DFT results

Task: estimate the Stillinger-Weber (force field) result for ordered Cd0.6Hg0.4Se0.4Te0.6 [#160].
Answer: bulk modulus 46 GPa

Q: What does MACE-MPA-0 (machine-learned potential) give for TiTa2NbC2 [#6] (remark: doubtful: the cell is unstable against strain in DFT)?
A: The bulk modulus is 226 GPa.